In experiments on MgO (magnesia, Fm-3m), the band gap is 7.8 eV. When wurtzite MgO [#186] is calculated with DFT (PBEsol), the theoretical lowest direct bandgap is 3.367 eV.